Q: What does r2SCAN give for ordered Ga$_{0.25}$Al$_{0.75}$N (space group P3m1) (under 15 GPa)?
A: The change in volume is -6.157 %.

Q: What does r2SCAN give for GeSiC (space group P3m1) (under 3 GPa)?
A: The change in volume is -2.198 %.

Task: estimate the HSE06 result for CdZn2In2O6 (space group R3m) (at 2.5 GPa).
Answer: change in volume -1.674 %

Task: estimate the r2SCAN result for TiSiC2 (space group P-4m2) (at 15 GPa).
Answer: change in volume -6.655 %

Q: What does r2SCAN give for Bi$_2$WO$_6$ (BWO) (space group Aea2) (under 6 GPa)?
A: The change in volume is -6.651 %.

Task: estimate the r2SCAN result for B$_3$As$_2$Sb (space group I-4m2) (under 5 GPa).
Answer: change in volume -3.597 %

Q: What does r2SCAN give for BeO (space group P63/m) (at 3 GPa)?
A: The change in volume is -1.626 %.

Task: estimate the HSE06 result for HgPbS2 (space group P-4m2) (at 0.5 GPa).
Answer: change in volume -1.046 %